Computed values

compound & symmetry & system & method & remark & result \\
\hline
Ge-I & - & substitutional Bi next to substitutional S, spin-polarized, total moment 0 μB at charge state +1 and 1 μB at charge state 0 & HISS & it has rearranged away from the named sites; one charge is never the lowest (negative U) & configuration-coordinate difference ΔQ between the q = +1 and q = 0 equilibrium geometries 3.99 amu^½ Å; largest single-atom relaxation between charge states +1 and 0 0.27 Å \\
alpha-Al₂O₃ & R3̄c, #167 & Ta interstitial, net magnetization 1 μB (q = 0), 2 μB (q = -1), metastable geometry for q = 0 & DFT-HSE06 & one charge is never the lowest (negative U); the spin is unsure & configuration-coordinate difference ΔQ between the q = 0 and q = -1 equilibrium geometries 5.90 amu^½ Å; largest single-atom relaxation between charge states 0 and -1 0.82 Å \\
cassiterite (O₂Sn) & - & substitutional Ag impurity at the Sn site, spin-polarized, total moment 2 μB at charge state -1 and 1 μB at charge state -2 & DFT-HSE06 & - & configuration-coordinate difference ΔQ between the q = -1 and q = -2 equilibrium geometries 1.49 amu^½ Å; largest single-atom relaxation between charge states -1 and -2 0.17 Å \\
monoclinic HfO₂ & - & substitutional Y impurity at the Hf site next to the H interstitial, net magnetization 1 μB (q = -1), 0 μB (q = -2), metastable geometry for q = -2 & DFT-HSE06 & one charge is never the lowest (negative U); the pair isn't bound at some charges; one charge would lose its carrier to a band & configuration-coordinate difference ΔQ between the q = -1 and q = -2 equilibrium geometries 2.22 amu^½ Å; largest single-atom relaxation between charge states -1 and -2 0.13 Å \\
quartz (O₂Si) & P3₂21, #154 & substitutional C impurity at the Si site next to the H interstitial, net magnetization 1 μB (q = 0), 0 μB (q = -1), metastable geometry for q = 0 & HISS & one charge is never the lowest (negative U) & configuration-coordinate difference ΔQ between the q = 0 and q = -1 equilibrium geometries 2.49 amu^½ Å; largest single-atom relaxation between charge states 0 and -1 0.55 Å \\
an O vacancy near the interface of SiO2 on relaxed Si0.75Ge0.25(001) & - & 3.1 Å into the amorphous SiO2 from interface 1, at a site bonded to 2 Si & DFT-HSE06 & one site in one model; one charge is only metastable; not converged with the cell's size; this method missed its lab check & configuration-coordinate difference ΔQ between the +2 and +1 charge states 5.3 amu^½ Å \\
beta-Ga₂O₃ & - & H interstitial next to a native O interstitial, net magnetization 1 μB (q = 0), 0 μB (q = -1), metastable geometry for q = 0 & DFT-HSE06 & one charge is never the lowest (negative U) & configuration-coordinate difference ΔQ between the q = 0 and q = -1 equilibrium geometries 4.91 amu^½ Å; largest single-atom relaxation between charge states 0 and -1 0.55 Å \\
β-N₄Si₃ & - & substitutional B impurity at the Si site next to a vacant N site, N site type: 3 × Si at mean 1.73 Å, spin polarization 0 μB at q = +2 and 1 μB at q = +1 & DD-r2SCAN & one charge is never the lowest (negative U) & configuration-coordinate difference ΔQ between the q = +2 and q = +1 equilibrium geometries 3.94 amu^½ Å; largest single-atom relaxation between charge states +2 and +1 0.50 Å \\
wurtzite AlN & - & substitutional Ca impurity at the Al site next to a vacant N site, spin-polarized, total moment 0 μB at charge state 0 and 1 μB at charge state -1 & HISS & - & configuration-coordinate difference ΔQ between the q = 0 and q = -1 equilibrium geometries 1.57 amu^½ Å; largest single-atom relaxation between charge states 0 and -1 0.14 Å \\
sinoite (N₂OSi₂) & - & substitutional Co impurity at the Si site, spin-polarized, total moment 4 μB at charge state -1 and 3 μB at charge state -2 & DFT-HSE06 & - & configuration-coordinate difference ΔQ between the q = -1 and q = -2 equilibrium geometries 1.27 amu^½ Å; largest single-atom relaxation between charge states -1 and -2 0.17 Å \\
cubic Y2O3 & Ia-3 & Ti on Y's site, on the Y site with 6 O neighbours at a mean 2.28 Å, net spin 1 μB at charge 0 and 2 μB at charge -1 & HISS & - & configuration-coordinate difference ΔQ between the q = 0 and q = -1 equilibrium geometries 1.79 amu^½ Å; largest single-atom relaxation between charge states 0 and -1 0.16 Å \\
zinc-blende GaP & - & native Ga interstitial, spin-polarized, total moment 0 μB at charge state +1 and 1 μB at charge state 0 & DD-r2SCAN & one charge is never the lowest (negative U) & configuration-coordinate difference ΔQ between the q = +1 and q = 0 equilibrium geometries 11.73 amu^½ Å; largest single-atom relaxation between charge states +1 and 0 1.16 Å \\
monoclinic O₂Zr & - & substitutional As impurity at the O site, 4-coordinate O site, mean O–Zr bond length 2.21 Å, spin-only moments 0 μB (charge +5) and 1 μB (charge +4), charge +5 in a higher-lying local minimum & DFT-HSE06 & it has rearranged away from the named sites; one charge is never the lowest (negative U); an unsure charge correction & configuration-coordinate difference ΔQ between the q = +5 and q = +4 equilibrium geometries 7.33 amu^½ Å; largest single-atom relaxation between charge states +5 and +4 0.60 Å \\
GaInO₄Zn & P2/m, #10 & substitutional Li impurity at the Zn site next to the F interstitial, ordered cation arrangement, net magnetization 4 μB (q = +2), 3 μB (q = +1) & DFT-HSE06 & the same atoms are lower as another defect & configuration-coordinate difference ΔQ between the q = +2 and q = +1 equilibrium geometries 3.09 amu^½ Å; largest single-atom relaxation between charge states +2 and +1 0.18 Å \\
C & Fd3̄m, #227 & substitutional Sn next to the vacancy, spin-polarized, total moment 1 μB at charge state -1 and 0 μB at charge state -2 & DD-r2SCAN & - & configuration-coordinate difference ΔQ between the q = -1 and q = -2 equilibrium geometries 0.19 amu^½ Å; largest single-atom relaxation between charge states -1 and -2 0.01 Å \\
interstitial O near the interface of SiO2 on the polar faces of Al0.25Ga0.75N & - & 2.4 Å into the Al0.25Ga0.75N from interface 2, the N face, (000-1), of Al0.25Ga0.75N against SiO2, bonded to 2 Al + 2 Ga at charge +2, bonded to 2 Al + 1 Ga at charge -2 & DFT-HSE06 & one site in one model; includes a wider rearrangement of the stack; not converged with the cell's size; an unsure charge correction; this method missed its lab check; includes rebonding & configuration-coordinate difference ΔQ between the 0 and -2 charge states 11.7 amu^½ Å \\
diamond cubic Si & Fd-3m & Al on Si's site next to Al on Si's site, net spin 0 μB at charge 0 and 1 μB at charge -1 & DFT-r2SCAN & - & configuration-coordinate difference ΔQ between the q = 0 and q = -1 equilibrium geometries 1.20 amu^½ Å; largest single-atom relaxation between charge states 0 and -1 0.12 Å \\
interstitial oxygen close to the interface of a-SiO₂ on 1L MoS₂ & - & 7.8 Å inward from interface 2 in amorphous SiO₂, bonded to 1 O + 1 Si at q = 0 and to 2 Si at q = -2 & HSE06+D3(BJ) & one site in one model; a metastable level; this method missed its lab check & configuration-coordinate difference ΔQ between the -1 and -2 charge states 5.0 amu^½ Å \\
4H-CSi & - & substitutional O impurity at the C site next to the H interstitial, cubic-like C lattice site (k), N↑ − N↓ = 1 at charge 0 and 0 at charge -1 (moments in μB), local-minimum but not lowest-energy structure at charge 0 & HISS & - & configuration-coordinate difference ΔQ between the q = 0 and q = -1 equilibrium geometries 5.63 amu^½ Å; largest single-atom relaxation between charge states 0 and -1 0.98 Å \\
HfO₄Zr & Pc, #7 & substitutional N impurity at the O site, O site, 2 Hf + 2 Zr neighbours at a mean 2.19 Å, net moment 0 μB at charge +7 and 1 μB at charge +6, metastable form at charge +6 & DD-r2SCAN & it has rearranged away from the named sites; one charge is never the lowest (negative U); an unsure charge correction; a lower structure may be missing & configuration-coordinate difference ΔQ between the q = +7 and q = +6 equilibrium geometries 2.56 amu^½ Å; largest single-atom relaxation between charge states +7 and +6 0.24 Å \\
interstitial H near the interface of Si3N4 on Si(111) & - & 2.4 Å into the Si from interface 1, bonded to 1 Si at charge +1, bonded to 1 Si at charge -1 & DFT-HSE06 & one site in one model; one charge is only metastable; this method missed its lab check; includes rebonding & configuration-coordinate difference ΔQ between the +1 and -1 charge states 7.6 amu^½ Å \\
ZB InP & - & native P interstitial, spin-polarized, total moment 0 μB at charge state +1 and 1 μB at charge state 0 & DD-r2SCAN & - & configuration-coordinate difference ΔQ between the q = +1 and q = 0 equilibrium geometries 15.61 amu^½ Å; largest single-atom relaxation between charge states +1 and 0 1.27 Å \\
zinc-blende GaSb & F-43m & vanadium (V, which isn't a vacancy) on Ga's site, net spin 2 μB at charge 0 and 3 μB at charge -1 & DFT-r2SCAN & one charge would lose its carrier to a band & configuration-coordinate difference ΔQ between the q = 0 and q = -1 equilibrium geometries 3.45 amu^½ Å; largest single-atom relaxation between charge states 0 and -1 0.19 Å \\
zinc-blende GeSi & - & vacant Ge site next to the H interstitial, chemically ordered alloy, total spin moment of 0 μ_B in the -1 charge state and 1 μ_B in the -2 charge state & DFT-HSE06 & the same atoms are lower as another defect; the spin is unsure & configuration-coordinate difference ΔQ between the q = -1 and q = -2 equilibrium geometries 3.18 amu^½ Å; largest single-atom relaxation between charge states -1 and -2 0.30 Å \\
tetragonal GeO₂ & - & substitutional Cd impurity at the Ge site, spin-polarized, total moment 1 μB at charge state -1 and 0 μB at charge state -2 & DFT-r2SCAN & - & configuration-coordinate difference ΔQ between the q = -1 and q = -2 equilibrium geometries 0.89 amu^½ Å; largest single-atom relaxation between charge states -1 and -2 0.05 Å \\
anatase O₂Ti & I4₁/amd, #141 & substitutional N impurity at the O site, spin-polarized, total moment 1 μB at charge state 0 and 0 μB at charge state -1 & DFT-HSE06 & one charge is never the lowest (negative U) & configuration-coordinate difference ΔQ between the q = 0 and q = -1 equilibrium geometries 1.66 amu^½ Å; largest single-atom relaxation between charge states 0 and -1 0.12 Å \\
O_i near the Al₂O₃/GaN(0001) interface & - & d = 2.9 Å into a-Al₂O₃ from interface 2 (GaN N face (0001̄) / Al₂O₃), 2×Al + 1×O in the 0 state, 4×Al in the -2 state & DFT-HSE06 & one site in one model; its depth differs with its charge; this method missed its lab check; includes rebonding & configuration-coordinate difference ΔQ between the 0 and -2 charge states 16.1 amu^½ Å \\
wurtzite OZn & P6₃mc, #186 & substitutional Ru impurity at the Zn site, net magnetization 0 μB (q = +2), 1 μB (q = +1), metastable geometry for q = +1 & HISS & - & configuration-coordinate difference ΔQ between the q = +2 and q = +1 equilibrium geometries 2.42 amu^½ Å; largest single-atom relaxation between charge states +2 and +1 0.20 Å \\
wurtzite GaN & P6₃mc, #186 & substitutional Zn impurity at the Ga site next to a vacant Ga site, spin-polarized, total moment 3 μB at charge state -1 and 2 μB at charge state -2 & DFT-HSE06 & the spin is unsure; the pair isn't bound at some charges & configuration-coordinate difference ΔQ between the q = -1 and q = -2 equilibrium geometries 1.69 amu^½ Å; largest single-atom relaxation between charge states -1 and -2 0.12 Å \\
interstitial H near the pseudomorphic Al₀.₂₅Ga₀.₇₅As/GaAs(001) interface & - & 5.7 Å into GaAs from interface 1, bonded to 1 As + 1 Ga at charge +1 and to 1 Ga at charge -1 & DFT-HSE06 & one site in one model; its depth differs with its charge; this method missed its lab check; includes rebonding & configuration-coordinate difference ΔQ between the +1 and -1 charge states 10.7 amu^½ Å \\
interstitial H near the interface of HfO2 on Si(001) & - & 0.1 Å into the amorphous HfO2 from interface 2, the lower (001) face of Si against HfO2, bonded to 2 Si at charge +1, bonded to 1 Si at charge -1 & DFT-HSE06 & one site in one model; this method missed its lab check; includes rebonding & configuration-coordinate difference ΔQ between the +1 and -1 charge states 12.7 amu^½ Å \\
cubic AsGa & - & substitutional C impurity at the As site next to a vacant Ga site, net magnetization 0 μB (q = 0), 1 μB (q = -1), metastable geometry for q = -1 & HISS & the same atoms are lower as another defect; the pair isn't bound at some charges & configuration-coordinate difference ΔQ between the q = 0 and q = -1 equilibrium geometries 5.02 amu^½ Å; largest single-atom relaxation between charge states 0 and -1 0.56 Å \\